HfGe2 (Cmcm): theory against experiment

Band gap. Calculations give 0.00 eV with DFT (r2SCAN), 0.00 eV with DFT (LDA), 0.00 eV with r2SCAN+D3(BJ), 0.00 eV with DFT-PBE, 0.00 eV with DFT-PBEsol, 0.00 eV with MS2, 0.00 eV with HISS, 0.00 eV with optB86b-vdW, 0.00 eV with OFR2, 0.00 eV with vdW-DF3-opt1, 0.00 eV with hybrid DFT (HSE06), 0.00 eV with M06-SX, 0.00 eV with r2SCAN+D3(BJ)-ATM and 0.00 eV with LDA (VWN). Measurements give 0 eV (a metal, no gap).